DFT results

Calculations on monoclinic ordered SrBr0.75Cl1.25 [Pm, #6] with LDA yield a heat of formation of -2.78 eV atom⁻¹.